Simulation summary

formula; method; remark; enthalpy of reaction at 298 K [eV]
the reaction 1/2 [RhCl(CO)2]2(g) + 1/2 HCOOH(g) → Rh(s) + 1/2 CO2(g) + 2 CO(g) + HCl(g); ωB97M(2) with measured sublimation enthalpies; the same calculation in ωB97M-V missed its lab check; 1.01
the reaction 5 Al(CH3CH(CH2)CH3)3(g) + TaF5(g) → Ta(s) + 5 Al(CH3CH(CH2)CH3)2F(g) + 5/2 CH3CH(CH3)CH3(g) + 5/2 CH3C(CH2)CH3(g); ωB97M(2) with measured sublimation enthalpies; the same calculation in ωB97M-V missed its lab check; -1.69